DFT results

1. cubic RhAs₄ (#230): r2SCAN+rVV10 energy of formation -0.07 eV/atom